DFT results

Calculations on Cl in the fcc-Cu Σ9(111)/(1̄1̄5)[11̄0] asymmetric tilt GB (Cu substitutional site, 0.5 Å off the boundary plane, 1 solute/1.00 nm²) with r2SCAN (remark: this method missed its lab check) yield an E_seg vs. substitutional solute in bulk Cu (E_seg < 0: segregation favored) of -0.71 eV.